{"formula": "NiNb3(PO4)6", "sg": "P1", "xc": "r²SCAN+U", "mean atomic volume [Å3/atom]": 13.7}
{"formula": "ScRu2Sn", "sg": "P4/mmm", "xc": "DFT (r2SCAN)", "mean atomic volume [Å3/atom]": 16.4}